When rhombohedral Tl<sub>4</sub>Pu<sub>3</sub>TiS<sub>8</sub> (space group R-3m, #166) is calculated with r2SCAN+rVV10 shifted to the HSE06 gap, the calculated absorption onset energy minus bandgap is 0.13 eV, the photon energy at which the direct absorption coefficient reaches 10 μm⁻¹ is 2.11 eV, the direct contribution to the absorption coefficient at 589 nm is 8.7 per μm and the ideal solar cell efficiency for a 0.5 μm thick absorber with direct absorption only is 21.8 %.
When monoclinic RbZrS<sub>2</sub>F (space group P2<sub>1</sub>/m, #11) is calculated with r2SCAN+rVV10, the Zr quadrupolar coupling magnitude is 21.6 MHz, the highest Zr NQR frequency is 6.41 MHz, the zz component of the F electric-field-gradient tensor in its principal axis system is 3.31 ×10²¹ V/m² and the F-site field-gradient asymmetry parameter is 0.03.
When orthorhombic HfGeS<sub>4</sub> (space group Cmc2<sub>1</sub>, #36) is calculated with DFT-HSE06, the calculated E<sub>gap</sub> is 1.51 eV.
When hexagonal AlBC (space group P-6m2, #187) is calculated with DFT-r2SCAN, the R(450 nm) is 58 %, the R(550 nm) is 53 %, the R(633 nm) is 53 % and the R(650 nm) is 53 %.
When tetragonal GdCoAl<sub>5</sub> (space group P4/mmm, #123) is calculated with DFT-r2SCAN, the worst-axis resistivity scaling figure of merit ρ<sub>0</sub> × λ is 47.9 ×10⁻¹⁶ Ω m².
When orthorhombic CsSc(SeO<sub>3</sub>)<sub>2</sub> (space group Pnma, #62) is calculated with DFT-r2SCAN, the CBM effective mass is 2.70 mₑ.
We ran DFT-r2SCAN on monoclinic Y<sub>3</sub>Cu<sub>2</sub>Sn<sub>4</sub> (space group C2/m, #12) and found that its E<sub>f</sub> is -0.57 eV per atom.
When monoclinic Ca<sub>2</sub>CuSn<sub>2</sub> (space group C2/m, #12) is calculated with DFT-r2SCAN, the C46 is 2.4 GPa.
We ran DFT-r2SCAN on hexagonal Th<sub>2</sub>ScAl<sub>3</sub> (space group P6<sub>3</sub>/mmc, #194) and found that its nearest-neighbour Al–Al distance is 2.81 Å, its Sc–Al nearest-neighbor distance is 2.92 Å and its Th–Al nearest-neighbor distance is 3.28 Å.
When MnNi14Sb (space group P4/mmm) is calculated with DFT-r2SCAN, the mean Bader charge on manganese atoms is 0.70 e, the mean Bader charge on nickel atoms is -0.07 e and the mean Bader charge on antimony atoms is 0.34 e.
When monoclinic Sr<sub>2</sub>FeN<sub>2</sub> (space group C2/m, #12) is calculated with DFT-r2SCAN, the calculated E<sub>gap</sub> is 0.73 eV.
We ran DFT-r2SCAN on Ca2FeRh2 (space group Immm) and found that its bulk modulus B<sub>0</sub> is 85 GPa.